hybrid DFT (HSE06) predicts that an O vacancy near the interface of orthorhombic HfO₂(100) on amorphous Al₂O₃ (site in the amorphous Al₂O₃ film, 1.0 Å off interface 2, bonds to 2 aluminum and 1 hafnium) (remark: one site in one model; a lower structure may be missing; this method missed its lab check) has a transition level above valence band of orthorhombic HfO2 (+2/+1) of 3.43 eV, a transition level below conduction band of orthorhombic HfO2 (+2/+1) of 2.60 eV, a transition level above valence band of amorphous Al2O3 (+2/+1) of 2.97 eV and a transition level below conduction band of amorphous Al2O3 (+2/+1) of 2.47 eV.
hybrid DFT (HSE06) gives a NH-decorated O vacancy near the interface of orthorhombic HfO₂(100) on an amorphous SiO₂ layer (at a depth of 0.3 Å in orthorhombic HfO₂, measured from interface 1) (remark: one site in one model; a metastable level; a nearby site is lower; a lower state of another sort isn't counted; includes a wider rearrangement of the stack; its depth differs with its charge; this method missed its lab check) a transition level above valence band of orthorhombic HfO2 (+2/+1) of 1.99 eV.